Calculated properties

## CsCuHfTe3 (space group No. 63)
GGA-PBE results
mass per unit volume: 6.32 g cm⁻³
decomposition energy ΔE_d (compound minus competing phases): -62 meV atom⁻¹
cohesive energy per atom: 3.76 eV/atom
density of states at the Fermi level: 0.07 per eV per atom

## CaIn2Te4 (space group No. 82)
r2SCAN+rVV10 results
mass per unit volume: 5.10 g cm⁻³
decomposition energy ΔE_d (compound minus competing phases): 87 meV atom⁻¹
cohesive energy per atom: 3.26 eV/atom